Crystal, Method, Remark, Result
a single Ru adatom on Ru(0001) with Mo in a quarter of its top layer, r²SCAN+rVV10, not checked against measurements; the added element's arrangement is assumed, "ΔE_hop, easy direction 0.470 eV"
single copper adatom on W(110) whose surface layer is a quarter Sn, RPBE, not checked against measurements; the added element's arrangement is assumed, "ΔE_hop, easy direction 0.659 eV"
one adsorbed Ru atom on an Co(101̄0) substrate, RPBE, the same calculation in r2SCAN+rVV10 missed its lab check on barriers, "ΔE_hop, easy direction 0.082 eV; hopping diffusion barrier along the second easiest direction 1.098 eV; exchange diffusion barrier with a surface atom 0.966 eV"
a single Ru adatom on two layers of pseudomorphic Cu on Rh(111), PBEsol, not checked against measurements; a lower route may have been missed; the added element's arrangement is assumed, "ΔE_hop, easy direction 0.212 eV"